Calculated properties

Task: estimate the r2SCAN+rVV10 result for the etch step (*Ge)2GeBr2 + HBr(g) → (*Ge)GeBr3 + *GeH (HBr breaking the Ge-Ge back bond; once the site has reacted with 1 HBr) on Ge(100)-(2×1), with one Br on each dimer atom (1.28 nm² cell) (remark: includes the strain of a crowded layer).
Answer: change in the cell's outward dipole (at the transition state, from the surface before the step) 0.12 e Å, Hirshfeld charge of the reacting Br atom (at the transition state) 0.07 e, Hirshfeld charge of the reacting H atom (at the transition state) 0.00 e and change in the cell's outward dipole (with the products adsorbed, from the surface before the step) 0.03 e Å